With DFT (r2SCAN), we obtain for La2ThScNi4 [Pmm2] a G of 21 GPa and a Young's modulus of 56 GPa. With DFT (r2SCAN), we obtain for RhB8 [P-3m1] a G of 122 GPa and a Young's modulus of 309 GPa. With r2SCAN+rVV10, we obtain for TlAl3(BO3)4 [C2/c] a G of 108 GPa and a Young's modulus of 275 GPa. Calculations on KNbW6S14 [P-6] with r2SCAN+rVV10 yield a G of 24 GPa and a Young's modulus of 59 GPa. With DFT (r2SCAN), we obtain for Ti13Ta3N16 [Pm-3m] a G of 188 GPa and a Young's modulus of 468 GPa. Calculations on CaInN [P4/nmm] with r2SCAN+rVV10 yield a G of 52 GPa and a Young's modulus of 128 GPa. With r2SCAN+rVV10, we obtain for AgCdZnAlS4 [I-4] a G of 22 GPa and a Young's modulus of 61 GPa. Calculations on calcite-type ferric borate with DFT (r2SCAN) yield a G of 102 GPa and a Young's modulus of 260 GPa. When it is measured, the shear modulus is 115.1 GPa (trigonal, 298 K, Hill average from measured single-crystal stiffnesses, Brillouin scattering). With r2SCAN+rVV10, we obtain for CsRh4Pd4Zn2As4 [P4/mmm] a G of 44 GPa and a Young's modulus of 114 GPa. Calculations on LiBi4S7 [P1] with r2SCAN+rVV10 yield a G of 15 GPa and a Young's modulus of 39 GPa. Calculations on ScZr2TaSnC3 [P6_3mc] with DFT (r2SCAN) yield a G of 116 GPa and a Young's modulus of 283 GPa. Calculations on Fe7Co4Ga [P-1] with DFT (r2SCAN) yield a G of 98 GPa and a Young's modulus of 249 GPa. Calculations on Sc5Th2Zr3C3N7 [Cm] with DFT (r2SCAN) yield a G of 112 GPa and a Young's modulus of 277 GPa. Calculations on ZnIr2S4 [Pnma] with DFT (r2SCAN) yield a G of 59 GPa and a Young's modulus of 156 GPa. With DFT (r2SCAN), we obtain for Zr6O11 [Pmm2] a G of 58 GPa and a Young's modulus of 156 GPa. With r2SCAN+rVV10, we obtain for SO3 (sulphur trioxide) [P2_1/c] a G of 11 GPa and a Young's modulus of 28 GPa. Calculations on NiPt2B [Pnma] with DFT (r2SCAN) yield a G of 70 GPa and a Young's modulus of 191 GPa. Calculations on Ag20Bi3RhF32 [I-42m] with DFT (r2SCAN) yield a G of 8 GPa and a Young's modulus of 23 GPa. With r2SCAN+rVV10, we obtain for Ba40ZrBi15O16 [I4/mmm] a G of 16 GPa and a Young's modulus of 43 GPa. With r2SCAN+rVV10, we obtain for LiZn3InS5 [P1] a G of 27 GPa and a Young's modulus of 70 GPa. Calculations on CaInTe2 [P4/mmm] with r2SCAN+rVV10 yield a G of 20 GPa and a Young's modulus of 53 GPa. With DFT (r2SCAN), we obtain for Mo4Sb2O17 [P-1] a G of 59 GPa and a Young's modulus of 133 GPa. With DFT (r2SCAN), we obtain for Co3Ni4 [I4/mmm] a G of 104 GPa and a Young's modulus of 271 GPa. Calculations on Ga2VO4(AsO4) [Amm2] with DFT (r2SCAN) yield a G of 62 GPa and a Young's modulus of 156 GPa. Calculations on Au5Ir3Te6 [Cmcm] with DFT (r2SCAN) yield a G of 17 GPa and a Young's modulus of 47 GPa. With DFT (r2SCAN), we obtain for TaIr7 [P-6m2] a G of 200 GPa and a Young's modulus of 505 GPa. With DFT (r2SCAN), we obtain for Cs2GaAlTi2O8 [P2_1] a G of 18 GPa and a Young's modulus of 47 GPa. Calculations on Ti5Sn4 [P63/mcm] with DFT (r2SCAN) yield a G of 69 GPa and a Young's modulus of 171 GPa. Calculations on Y7AlW8O32 [Fmmm] with r2SCAN+U yield a G of 74 GPa and a Young's modulus of 197 GPa. Calculations on Ba3In2As4 [C2/c] with r2SCAN+rVV10 yield a G of 22 GPa and a Young's modulus of 55 GPa. With DFT (r2SCAN), we obtain for La3YSe6 [Ia-3] a G of 18 GPa and a Young's modulus of 49 GPa. With DFT (r2SCAN), we obtain for crednerite CuMnO2 a G of 45 GPa and a Young's modulus of 121 GPa.